CoGe2 (P42/mnm)
functional: HSE
electronic DOS in a window of about ±0.2 eV centered on the Fermi energy: 0.283 states/eV per atom
G_VRH: 58.55 GPa
Young's modulus (Voigt–Reuss–Hill average): 152.1 GPa
relative energy vs. the I4/mcm polymorph: 9.53 meV atom⁻¹
Poisson's ratio (Hill): 0.299

IrPdBaSi₂ (I-4m2)
functional: HSE
electronic DOS in a window of about ±0.2 eV centered on the Fermi energy: 0.405 states/eV per atom

AlTa (P4/mmm), using the TaRu cell parameters
functional: r2SCAN+SOC
electronic DOS in a window of about ±0.2 eV centered on the Fermi energy: 0.641 states/eV per atom

Pt₂WSe₄STe (Cm)
functional: BLYP
electronic DOS in a window of about ±0.2 eV centered on the Fermi energy: 0.398 states/eV per atom

TlY₃ (Pm-3m)
functional: LDA
electronic DOS in a window of about ±0.2 eV centered on the Fermi energy: 1.349 states/eV per atom
avg. Fermi velocity v_F: 2.551 10⁵ m/s

Au8Ge (I4/mmm)
functional: WC
remark: doubtful
electronic DOS in a window of about ±0.2 eV centered on the Fermi energy: 0.322 states/eV per atom

Ga₄AlNAs₄ (R3m)
functional: MS1
electronic DOS in a window of about ±0.2 eV centered on the Fermi energy: 0.027 states/eV per atom

Ir₃Co (Pm-3m), -2.4% biaxial strain parallel to (001)
functional: GGA-PBEsol
electronic DOS in a window of about ±0.2 eV centered on the Fermi energy: 1.370 states/eV per atom
avg. Fermi velocity v_F: 4.112 10⁵ m/s
strain energy per atom: 31.45 meV atom⁻¹
⟨σ_∥⟩ (tension positive): -16.63 GPa